elementary step SiBr3CH3* + * → SiBr3* + CH3* on tetragonal MoSi2(112) with Si termination by harmonic transition-state theory on optB88-vdW//rev-vdW-DF2 (remark: the same calculation in rev-vdW-DF2 missed its lab check on barriers) -> log10 of the forward rate constant in s⁻¹ at 200 °C -2.9, log10 of the forward rate constant in s⁻¹ at 300 °C -0.1, log10 of the forward rate constant in s⁻¹ at 400 °C 1.9, log10 of the reverse rate constant in s⁻¹ at 300 °C, per site at unit coverages -10.6, log10 of the reaction probability per gas-surface collision at 300 °C -11.7
reaction SiF* + H* → HF* + Si* on Co/Si-terminated CoSi(100) by harmonic transition-state theory on RPBE//rev-vdW-DF2 -> base-10 logarithm of the per-site forward rate constant in s⁻¹ at 200 °C and unit coverages -2.7, base-10 logarithm of the per-site forward rate constant in s⁻¹ at 300 °C and unit coverages 0.1, base-10 logarithm of the per-site forward rate constant in s⁻¹ at 400 °C and unit coverages 2.1, log10 of the reverse rate constant in s⁻¹ at 300 °C, per site at unit coverages 8.7
H2O* dissociation to OH* + H* on the IrAl(110) surface exposing both Al and Ir by harmonic transition-state theory on rev-vdW-DF2 (remark: this method missed its lab check on barriers) -> log10 of the forward rate constant in s⁻¹ at 200 °C 8.7, log10 of the forward rate constant in s⁻¹ at 300 °C 9.3, log10 of the forward rate constant in s⁻¹ at 400 °C 9.8, log10 of the reverse rate constant in s⁻¹ at 300 °C, per site at unit coverages 3.4, log10 of the reaction probability per gas-surface collision at 300 °C -1.1
the reaction CH3CH2CH2CH3* → CH3CH2CH2CH2* + H* on Co(0001) by harmonic transition-state theory on RPBE//rev-vdW-DF2 (remark: the reactant is unbound in this method, so this means little) -> log10 of the forward rate constant in s⁻¹ at 200 °C 0.8, log10 of the forward rate constant in s⁻¹ at 300 °C 2.7, log10 of the forward rate constant in s⁻¹ at 400 °C 4.1
the reaction Co(Cp)* → Co(cyclo[CCHCHCHCH])* + H* on Al/Co-terminated CoAl(110) by harmonic transition-state theory on RPBE//rev-vdW-DF2 (remark: may include the slab's own magnetism) -> log10 of the forward rate constant in s⁻¹ at 200 °C -0.8, log10 of the forward rate constant in s⁻¹ at 300 °C 1.4, log10 of the forward rate constant in s⁻¹ at 400 °C 3.0, log10 of the reverse rate constant in s⁻¹ at 300 °C, per site at unit coverages 6.6
O* + NH* → N* + OH* on Mo(321) by harmonic transition-state theory on rev-vdW-DF2 (remark: this method missed its lab check on barriers) -> base-10 logarithm of the per-site forward rate constant in s⁻¹ at 200 °C and unit coverages 4.6, base-10 logarithm of the per-site forward rate constant in s⁻¹ at 300 °C and unit coverages 6.0, base-10 logarithm of the per-site forward rate constant in s⁻¹ at 400 °C and unit coverages 7.1, log10 of the reverse rate constant in s⁻¹ at 300 °C, per site at unit coverages 10.3
the reaction NO* → N* + O* on Ru(10-11) by harmonic transition-state theory on optB88-vdW//rev-vdW-DF2 (remark: the same calculation in rev-vdW-DF2 missed its lab check on barriers) -> log10 of the forward rate constant in s⁻¹ at 200 °C 12.0, log10 of the forward rate constant in s⁻¹ at 300 °C 12.2, log10 of the forward rate constant in s⁻¹ at 400 °C 12.3, log10 of the reverse rate constant in s⁻¹ at 300 °C, per site at unit coverages -7.3
HI* + O* → OH* + I* on CoSi2 (111), Si-terminated surface by harmonic transition-state theory on optB88-vdW//rev-vdW-DF2 (remark: the same calculation in rev-vdW-DF2 missed its lab check on barriers) -> base-10 logarithm of the per-site forward rate constant in s⁻¹ at 200 °C and unit coverages 12.4, base-10 logarithm of the per-site forward rate constant in s⁻¹ at 300 °C and unit coverages 12.5, base-10 logarithm of the per-site forward rate constant in s⁻¹ at 400 °C and unit coverages 12.6, log10 of the reverse rate constant in s⁻¹ at 300 °C, per site at unit coverages -0.5